Formula, Space group, System, Functional, Remark, Result
Mg3FeTe4, "P-4m2, no. 115", -, MACE-MPA-0 (machine-learned potential), -, volume per atom 33 Å3/atom
TiMoSe4, "P-6m2, no. 187", -0.75% uniaxial strain along [0001], DFT (r2SCAN), doubtful, mean density of states in a window of roughly ±0.2 eV centred on E_F 0.180 states/eV per atom